{"formula": "monoclinic K₃Fe₂(PO₄)₃", "sg": "C2/c", "xc": "r²SCAN+U", "formation energy per atom [eV/atom]": -2.38}
{"formula": "trigonal Li₂PbF₆", "sg": "P3̄1m", "xc": "DFT-r2SCAN", "formation energy per atom [eV/atom]": -2.64}
{"formula": "cubic NaCu₃HfSe₄", "sg": "P4̄3m", "xc": "DFT-r2SCAN", "formation energy per atom [eV/atom]": -0.79}
{"formula": "CsCl-type MgRh", "sg": "Pm-3m", "xc": "DFT-r2SCAN", "formation energy per atom [eV/atom]": -0.47}